the product complex of the gas-phase protolysis Co(acac)2 + HI → Co(acac)I + Hacac, quartet; Hacac: acetylacetone (enol), acac: acetylacetonate by ωB97X-D3(BJ) => H–O separation for the bond created by the reaction 1.00 Å, Mayer bond order of the H–O bond formed in the reaction 0.90
pre-reaction complex of Co(acac)2 with HN(CH₃)₂ in the gas-phase protolysis giving Co(N(CH₃)₂)(acac) and Hacac, quartet; Hacac: acetylacetone (enol), acac: acetylacetonate by ωB97X-D3(BJ) => H–O separation for the bond created by the reaction 2.48 Å, Mayer bond order of the H–O bond formed in the reaction 0.00